DFT results

Compound, Symmetry, Case, Theory, Result
Fe4STe3, P4mm, +1.5% biaxial strain in the (001) plane, rev-vdW-DF2, strain energy per atom 3.940 meV atom⁻¹; mean in-plane stress (negative in compression) 2.011 GPa
Hf₅C₄O, R3̄m, -3% uniaxial strain along [11-20], PET-MAD-S 1.6 (machine-learned potential), "strain energy per atom 13.07 meV atom⁻¹; uniaxial stress (+ tensile, − compressive) -11.30 GPa"
In7GaP5Sb3, R3m, +0.75% biaxial strain in the (0001) plane, DFT (r2SCAN), strain energy per atom 1.207 meV atom⁻¹; mean in-plane stress (negative in compression) 0.895 GPa
Ga₂Te₅ (digallium pentatelluride), I4/m, +3% uniaxial strain along [100], DFT (r2SCAN), "strain energy per atom 3.030 meV atom⁻¹; uniaxial stress (+ tensile, − compressive) 1.042 GPa"